Task: estimate the HSE06 on r²SCAN geometries result for a Ga atom (bonded to 4 O; 3.77 Å from the defect) at an O vacancy holding one H (charge -1; as H on metal; the missing O was bonded to 1 In, 1 Ga and 1 Zn; nearest metals Zn at 1.6 Å, Ga at 2.1 Å, In at 2.7 Å, In at 3.6 Å and In at 3.7 Å) in a-InGaZnO<sub>4</sub> at a low density of 5.24 g/cm³ (remark: such values missed their lab check; a learned potential made the glass; metals trap two of the electrons, and in HSE06 such forms are almost never as stable as charge +1; includes a lasting rearrangement of the glass).
Answer: quadrupole interaction constant C_Q of the ⁷¹Ga nucleus -15.5 MHz